Simulation summary

Compound; Symmetry; Method; Shear modulus [GPa]; Young's modulus E [GPa]
orthorhombic Y₃Pd₂Zn₉; Immm; r2SCAN; 40; 106
trigonal MgSb₄Te₇; P3̄m1; r2SCAN+rVV10; 20; 50
orthorhombic TiSn₂; Fddd; r2SCAN; 52; 132
orthorhombic Th₅Ge₄Se; Immm; r2SCAN; 51; 128
RaSi6N8; Imm2; r2SCAN; 117; 287
trigonal Pb₅Bi₂Te₈; P3̄m1; r2SCAN+rVV10; 23; 57
monoclinic Na₅TaO₅; C2/c; r2SCAN; 32; 82
Cd2ZnO3; Imm2; r2SCAN; 22; 62
rhombohedral MgMn(CO₃)₂; R3̄; r2SCAN+U; 58; 149
tetragonal Ga₄SbSe₃; I4/mmm; r2SCAN+rVV10; 35; 90
ZnIn2SnO6; R3; r2SCAN; 62; 166
cubic barium nickel tungstate; Fm3̄m; r2SCAN+U; 77; 196